amorphous SiO2 with 4.1 F per nm², Hf atom (bonded to 4 F, and to 2 O of the surface) of intact adsorbed HfF4, coverage 0.69 per nm²
functional: HSE06 ΔSCF on r2SCAN+rVV10 geometries
remark: its lab check passed, but had no case like this; one small patch, and a learned potential made the glass; the surface is metastable, as it has a lower form; its calibration, in a metal, may not carry over; less sure for a transition metal in a compound
core-level Hf 4f7/2 binding energy (from the vacuum level of the adsorbate-free surface, calibrated to one measured line): 23.98 eV